First-principles data

ScRh₆Ga₅ [#12]; DFT (r2SCAN); lattice parameter a: 4.284 Å; cell length b: 12.83 Å; c-axis lattice parameter: 6.080 Å
CdInPS [R3m]; hybrid DFT (HSE06); lattice parameter a: 4.165 Å; c-axis lattice parameter: 20.47 Å; D_calc: 4.701 g/cm^3; average nearest-neighbor distance: 2.537 Å; minimum interatomic distance: 2.532 Å